[HSE06 hybrid DFT] wurtzite AlN with Lu on 33.3% of the cation sites, stress-free, one quasi-random Al32Lu16N48 cell: static permittivity perpendicular to c (at fixed strain) = 9.18, static permittivity along c (at fixed strain) = 12.22
[r2SCAN+rVV10] wurtzite GaN co-doped with Zn (33.3% of cation sites) and Ta (16.7% of cation sites), relaxed lattice parameters and positions (zero stress), one Ga₂₄Zn₁₆Ta₈N₄₈ SQS, no configurational averaging (remark: not checked against measurements): static permittivity perpendicular to c (at fixed strain) = 11.45, static permittivity along c (at fixed strain) = 14.11
[r2SCAN+rVV10] wurtzite AlN co-doped with Ga (8.33% of cation sites) and La (8.33% of cation sites), relaxed lattice parameters and positions (zero stress), one Al₄₀Ga₄La₄N₄₈ SQS, no configurational averaging: static permittivity perpendicular to c (at fixed strain) = 9.74, static permittivity along c (at fixed strain) = 11.28
[DFT-LDA] wurtzite AlN with Sc on 16.7% of the cation sites, with the dopants filling adjacent basal planes in turn, stress-free, Al40Sc8N48 cell: static permittivity perpendicular to c (at fixed strain) = 9.11, static permittivity along c (at fixed strain) = 10.55